Computed values

According to HSE06, La3YO (Pm-3m) (at 1 GPa) has a density of states N(E) averaged over approximately EF ± 0.2 eV of 0.717 states/eV per atom.
According to PBEsol, tetragonal BaMg2H6 (P4/mmm) has a static relative permittivity of 9.4.
According to PET-OMAD-S+D3(BJ) (machine-learned potential), tetragonal Sr3Al2O6 (I4/mmm) has a modulus of rigidity (Hill average) of 79.56 GPa, an E_Hill of 199.6 GPa, an elastic constant C11 of 225.2 GPa, an elastic constant C12 of 136.8 GPa, an elastic constant C13 of 62.68 GPa and an elastic constant C33 of 248.9 GPa.
According to optB88-vdW, monoclinic Pt2ZrTiS4Se4 (C2/m) has a heat of formation of -0.88 eV per atom.
At the HSE06 level, ZrMoNi2Ge4 (P4mm) shows an atomic volume of 15.0 Å³/atom.
According to r²SCAN+rVV10, B2 PdAl (Pm-3m) (+2.4% (001) biaxial strain) (remark: doubtful: the k-mesh, or the interpolation on it, may be too coarse) has an atomic volume of 14.3 Å³/atom.
According to PET-OMAD-S (machine-learned potential), rhombohedral Mg2Ga3AlO8 (R3m) (-1.5% (0001) biaxial strain) has a direction-averaged lattice contribution to the thermal conductivity at 300 K of 18.18 W/(m K), a lattice contribution to the thermal conductivity normal to the c axis at 300 K of 17.15 W/(m K), a lattice thermal conductivity in the c direction at 300 K of 20.25 W/(m K) and an average lattice thermal conductivity of the isotopically pure crystal at 300 K of 18.43 W/(m K).
At the PET-MAD-S 1.6 (machine-learned potential) level, orthorhombic Nb2Pd (Fmmm) (remark: without LO-TO splitting) shows a highest-frequency Γ mode without LO–TO splitting of 219 cm^-1.
According to HSE06, RbNaCdSe2 (I-4m2) has a calculated energy gap of 2.05 eV.
At the r2SCAN level, orthorhombic BAl3P3Sb (Pmm2) shows a heat of formation of -0.26 eV per atom.
According to HSE06, orthorhombic Ti2V3 (Fmmm) has an atomic volume of 14.7 Å³/atom.
At the PBEsol level, BeCdZn2Se4 (R3m) shows a me* of 0.11 mₑ.